Task: estimate the transition-state theory on r2SCAN+rVV10 (no better than guessing on published processes) result for the initial uptake of Mo(C6H6)2 after the inhibitor acetic acid (100 Pa; a full layer wherever it stays) on bare TiN(100) versus amorphous SiO2 with 4.1 OH per nm² (precursor at 10 Pa) (remark: this method missed its lab check on sticking probabilities; first steps on ideal surfaces, not a film's selectivity; one patch of a glass that a learned potential made; the slab has a lower form; this approach missed its lab check on selectivity; uptake on SiO2 is rough; uptake on TiN(100) is rough).
Answer: log10 of the uptake rate on TiN(100) over that on SiO2 (150 °C) -20.2 and log10 of the uptake rate on TiN(100) over that on SiO2 (250 °C) -16.2